Calculated properties

We ran r2SCAN on Ti2Zn3Al3 (space group P4mm) and found that its density is 5.18 g/cm³, its energy above competing phases is 11 meV/atom, its cohesive energy is 3.46 eV/atom and its states at Fermi level is 0.34 per eV per atom.